DFT results

Task: estimate the PBE0-D3(BJ)//ωB97X-D3(BJ) result for the gas-phase ion-pair formation e⁻ + PMe2(SiMe3) → PMe(SiMe3)⁺ (rearranged) + CH3⁻ + e⁻ (remark: not checked against measurements).
Answer: minimum energy thermochemically required for the reaction at 0 K 9.99 eV

Q: What does HSE06 on r2SCAN geometries give for an O atom (bonded to 2 In and 1 Ga; to 2 In and 2 Ga without the defect; 1.67 Å from the defect) at interstitial H (charge -1; as a hydroxyl; nearest metals Ga at 2.4 Å, In at 2.5 Å, In at 2.6 Å, In at 2.6 Å and In at 2.9 Å) in amorphous indium gallium oxide with an atomic In:Ga ratio of 2:1 (remark: such values missed their lab check; a learned potential made the glass; it may ionize in a larger cell; metals trap two of the electrons, and in HSE06 such forms are almost never as stable as charge +1)?
A: The nuclear quadrupole coupling constant C_Q of ¹⁷O is 3.37 MHz.